First-principles data

crystal  symmetry  system  functional  remark  result
monoclinic ZrO2  P21/c  Sc on Zr's site next to a vacancy of O, charge +1, on the O site with 3 Zr at 2.05 to 2.16 Å  r²SCAN  -  Bader charge of one O atom 4.2 Å from the defect center -1.36 e; Bader charge of one Zr atom 4.4 Å from the defect center 2.66 e; Bader charge of one O atom 4.6 Å from the defect center -1.34 e; Bader charge of one O atom 5.2 Å from the defect center -1.34 e; Bader charge of one Zr atom 5.3 Å from the defect center 2.66 e
originally bare (1-102) face of alpha-Al2O3 after uptake of 1.6 HBr molecules per square nanometer  -  1.22 nm² supercell  r2SCAN+rVV10  from a provisional projection  mean ICOHP per Br–Al bond, added Br with 1 Al neighbours -5.61 eV; mean ICOBI per Br–Al bond, added Br with 1 Al neighbors 0.68
Ga dangling bond (backed by three N) with added SH near the interface of Al2SiO5 on GaN(0001)  -  interface 1 (Al2SiO5 on Ga-polar GaN(0001)), 0.8 Å into the GaN  HSE06  one site in one model; the site was built around H, so may be tight; a lower structure may be missing; the passivant also bonds to other atoms; a nearby site is lower; a lower state of another sort isn't counted; its depth differs with its charge; not checked against measurements  binding energy of SH at the defect relative to a free SH radical (positive if bound), same charge 0 before and after 0.96 eV; SH removal energy to a free SH radical with EF at the GaN conduction-band minimum 0.96 eV
pristine (110) surface of rutile TiO2  -  ordered monolayer of the phosphonic acid C11H23O3P (R-PO(OH)2 → RPO3H* + H*, R = undec-10-enyl, H* on a surface anion)  r2SCAN+rVV10 on rev-vdW-DF2 geometries  not checked against measurements; sensitive to the slab's thickness; a small difference, which magnifies errors; at one density or more, not every molecule is bonded to the surface; at one density or more, protons moved, so the layer isn't quite the equation's product  reaction energy ΔEr per molecule inserted into the monolayer (from 3.49 to 5.23 molecules/nm², negative if downhill) -1.8 eV